1. Si, vacancy–In complex (Va$_\text{Si}$–In$_\text{Si}$), net spin 1 μB at charge 0 and 2 μB at charge -1: DD-r²SCAN (remark: it has rearranged away from the named sites; the spin is unsure; such barriers missed their lab check, and real ones can be far lower) classical electron capture barrier at charge 0 from the configuration coordinate diagram 1.95 eV, ΔE$_b$ for e⁻ capture (Marcus), initial charge state 0 2.28 eV
2. 4H-SiC, O interstitial defect (O$_\text{i}$), net spin 1 μB at charge +1 and 0 μB at charge 0, in a metastable form at charge 0: DD-r²SCAN (remark: from an extrapolated curve; such barriers missed their lab check, and real ones can be far lower) classical activation energy for hole capture at charge 0, from the CC diagram 0.11 eV, Marcus barrier height for hole trapping at the defect with charge 0 0.06 eV
3. baddeleyite (ZrO$_2$), Al atom occupying a Zr lattice site (Al$_\text{Zr}$), net spin 2 μB at charge +1 and 1 μB at charge 0: DD-r²SCAN (remark: the same atoms are lower as another defect; the host also self-traps holes; from an extrapolated curve; such barriers missed their lab check, and real ones can be far lower) classical activation energy for hole capture at charge 0, from the CC diagram 0.01 eV, Marcus barrier height for hole trapping at the defect with charge 0 0.01 eV
4. zinc-blende SiGe (space group F-43m), Ta on Si's site, an ordered alloy, net spin 1 μB at charge 0 and 2 μB at charge -1: HISS (remark: such barriers missed their lab check, and real ones can be far lower) classical electron capture barrier at charge 0 from the configuration coordinate diagram 1.96 eV, ΔE$_b$ for e⁻ capture (Marcus), initial charge state 0 1.89 eV
5. monoclinic HfO$_2$ (space group P2$_1$/c), C atom occupying an O lattice site (C$_\text{O}$), on the O site with 3 Hf neighbours at a mean 2.08 Å, net spin 0 μB at charge +4 and 1 μB at charge +3, in a metastable form at charge +4: HISS (remark: it has rearranged away from the named sites; the host also self-traps holes; such barriers missed their lab check, and real ones can be far lower) classical activation energy for hole capture at charge +3, from the CC diagram 0.34 eV, Marcus barrier height for hole trapping at the defect with charge +3 0.30 eV
6. rutile TiO$_2$, Ag atom occupying a Ti lattice site (Ag$_\text{Ti}$), net spin 1 μB at charge 0 and 0 μB at charge -1, in a metastable form at charge 0: HSE (remark: the spin is unsure; depends on the cell's size; the host also self-traps holes; such barriers missed their lab check, and real ones can be far lower) classical activation energy for hole capture at charge -1, from the CC diagram 0.00 eV, Marcus barrier height for hole trapping at the defect with charge -1 0.00 eV
7. C (space group Fd$\bar{3}$m), substitutional Cu (Cu$_\text{C}$), net spin 2 μB at charge +1 and 3 μB at charge 0: HISS (remark: the spin is unsure; from an extrapolated curve; such barriers missed their lab check, and real ones can be far lower) classical activation energy for hole capture at charge 0, from the CC diagram 0.99 eV
8. β-Si$_3$N$_4$ (space group P6$_3$/m), Rh atom occupying a Si lattice site (Rh$_\text{Si}$), net spin 2 μB at charge -1 and 3 μB at charge -2: r²SCAN (remark: from an extrapolated curve; such barriers missed their lab check, and real ones can be far lower) classical activation energy for hole capture at charge -2, from the CC diagram 2.32 eV
9. GaAs, Cr atom occupying a Ga lattice site (Cr$_\text{Ga}$), net spin 3 μB at charge 0 and 4 μB at charge -1: HSE (remark: from an extrapolated curve; such barriers missed their lab check, and real ones can be far lower) classical electron capture barrier at charge 0 from the configuration coordinate diagram 0.68 eV, classical activation energy for hole capture at charge -1, from the CC diagram 0.39 eV
10. AlN, C interstitial defect (C$_\text{i}$), net spin 1 μB at charge -1 and 0 μB at charge -2, in a metastable form at charge -2: HISS (remark: such barriers missed their lab check, and real ones can be far lower) classical electron capture barrier at charge -1 from the configuration coordinate diagram 0.02 eV, ΔE$_b$ for e⁻ capture (Marcus), initial charge state -1 0.01 eV
11. alpha-Al$_2$O$_3$ (space group R$\bar{3}$c), Ir atom occupying an Al lattice site (Ir$_\text{Al}$), net spin 3 μB at charge +3 and 2 μB at charge +2: HISS (remark: such barriers missed their lab check, and real ones can be far lower) classical activation energy for hole capture at charge +2, from the CC diagram 0.08 eV, Marcus barrier height for hole trapping at the defect with charge +2 0.08 eV
12. wurtzite ZnO (space group P63mc), vacancy of O next to interstitial H, net spin 0 μB at charge +3 and 1 μB at charge +2, in a metastable form at charge +2: DD-r²SCAN (remark: one charge is never the lowest (negative U); the pair isn't bound at some charges; such barriers missed their lab check, and real ones can be far lower) classical activation energy for hole capture at charge +2, from the CC diagram 0.23 eV
13. low quartz (SiO$_2$), Sb atom occupying a Si lattice site (Sb$_\text{Si}$), net spin 0 μB at charge +1 and 1 μB at charge 0: HSE (remark: one vibration describes it poorly; such barriers missed their lab check, and real ones can be far lower) classical activation energy for hole capture at charge 0, from the CC diagram 0.56 eV, Marcus barrier height for hole trapping at the defect with charge 0 0.43 eV
14. Ge, substitutional Ag (Ag$_\text{Ge}$), net spin 1 μB at charge -2 and 0 μB at charge -3: HSE (remark: from an extrapolated curve; such barriers missed their lab check, and real ones can be far lower) classical activation energy for hole capture at charge -3, from the CC diagram 1.52 eV
15. bixbyite In$_2$O$_3$, S atom occupying an O lattice site (S$_\text{O}$), net spin 1 μB at charge +1 and 0 μB at charge 0: DD-r²SCAN (remark: one charge is never the lowest (negative U); the host also self-traps holes; from an extrapolated curve; such barriers missed their lab check, and real ones can be far lower) classical activation energy for hole capture at charge 0, from the CC diagram 0.14 eV
16. CuAu-I ordered InGaAs$_2$ (space group P$\bar{4}$m2), Nb atom occupying a Ga lattice site (Nb$_\text{Ga}$), net spin 1 μB at charge +1 and 2 μB at charge 0: HSE (remark: such barriers missed their lab check, and real ones can be far lower) classical electron capture barrier at charge +1 from the configuration coordinate diagram 0.03 eV, ΔE$_b$ for e⁻ capture (Marcus), initial charge state +1 0.03 eV, classical activation energy for hole capture at charge 0, from the CC diagram 0.16 eV, Marcus barrier height for hole trapping at the defect with charge 0 0.16 eV
17. GaN, interstitial N (N$_\text{i}$), net spin 2 μB at charge +1 and 1 μB at charge 0: HISS (remark: such barriers missed their lab check, and real ones can be far lower) classical electron capture barrier at charge +1 from the configuration coordinate diagram 0.21 eV, ΔE$_b$ for e⁻ capture (Marcus), initial charge state +1 0.12 eV, classical activation energy for hole capture at charge 0, from the CC diagram 0.43 eV, Marcus barrier height for hole trapping at the defect with charge 0 0.49 eV
18. monoclinic Ga$_2$O$_3$, Ag atom occupying a Ga lattice site (Ag$_\text{Ga}$), on the Ga site with 6 O neighbours at a mean 2.00 Å, net spin 0 μB at charge +2 and 1 μB at charge +1: DD-r²SCAN (remark: a lower electronic state was found; the host also self-traps holes; such barriers missed their lab check, and real ones can be far lower) classical activation energy for hole capture at charge +1, from the CC diagram 0.01 eV, Marcus barrier height for hole trapping at the defect with charge +1 0.01 eV
19. InGaZnO$_4$ (space group P2/m), vanadium atom occupying a Ga lattice site, with its cations ordered, net spin 0 μB at charge +2 and 1 μB at charge +1: HSE (remark: such barriers missed their lab check, and real ones can be far lower) classical electron capture barrier at charge +2 from the configuration coordinate diagram 0.01 eV, ΔE$_b$ for e⁻ capture (Marcus), initial charge state +2 0.02 eV, classical activation energy for hole capture at charge +1, from the CC diagram 0.05 eV, Marcus barrier height for hole trapping at the defect with charge +1 0.03 eV
20. HfZrO$_4$ (space group Pc), Mn atom occupying a Hf lattice site (Mn$_\text{Hf}$), net spin 4 μB at charge -1 and 5 μB at charge -2: DD-r²SCAN (remark: such barriers missed their lab check, and real ones can be far lower) classical electron capture barrier at charge -1 from the configuration coordinate diagram 0.56 eV, ΔE$_b$ for e⁻ capture (Marcus), initial charge state -1 0.59 eV